## monoclinic Nb5W2Mo5 [C2/m]
DFT-r2SCAN results
real permittivity ε′ at 633 nm: -3.0
ε_2 at 633 nm: 26

## orthorhombic Zr2Au3Al4 [Cmce]
DFT-r2SCAN results
real permittivity ε′ at 633 nm: 2.0
ε_2 at 633 nm: 17

## Sr2RhCu3 [Fmmm]
DFT-r2SCAN results
real permittivity ε′ at 633 nm: 1.3
ε_2 at 633 nm: 14

## hexagonal Sc3RuAl3Sn2 [P-62m]
DFT-r2SCAN results
real permittivity ε′ at 633 nm: 7.0
ε_2 at 633 nm: 16

## orthorhombic CaAcRhZn [Amm2]
DFT-r2SCAN results
real permittivity ε′ at 633 nm: -2.9
ε_2 at 633 nm: 17

## orthorhombic SrRu2Al10 [Cmcm]
DFT-r2SCAN results
real permittivity ε′ at 633 nm: 14
ε_2 at 633 nm: 30

## monoclinic YAg3Ga3 [P21/m]
DFT-r2SCAN results
real permittivity ε′ at 633 nm: -5.8
ε_2 at 633 nm: 30

## rhombohedral Ba2Pt6BP [R-3m]
DFT-r2SCAN results
real permittivity ε′ at 633 nm: 3.3
ε_2 at 633 nm: 22

## orthorhombic Sc5MgAl6 [Immm]
DFT-r2SCAN results
real permittivity ε′ at 633 nm: -0.59
ε_2 at 633 nm: 28

## orthorhombic Y3CS2 [Immm]
DFT-r2SCAN results
real permittivity ε′ at 633 nm: 5.6
ε_2 at 633 nm: 3.3

## Sc2Pt3Zn2 [C2/m]
DFT-r2SCAN results
real permittivity ε′ at 633 nm: -3.6
ε_2 at 633 nm: 20

## tetragonal BaZn2GaAl [I4mm]
DFT-r2SCAN results
real permittivity ε′ at 633 nm: 2.1
ε_2 at 633 nm: 21

## monoclinic ZnIn2Ga6 [P2/m]
DFT-r2SCAN results
real permittivity ε′ at 633 nm: -41
ε_2 at 633 nm: 28

## Nd2ReC2 [Pnma]
DFT-r2SCAN results
real permittivity ε′ at 633 nm: 4.0
ε_2 at 633 nm: 15

## cubic MnNiRuGe [F-43m]
DFT-r2SCAN results
real permittivity ε′ at 633 nm: 9.1
ε_2 at 633 nm: 21

## monoclinic Ag5As [Cm]
DFT-r2SCAN results
real permittivity ε′ at 633 nm: -15
ε_2 at 633 nm: 23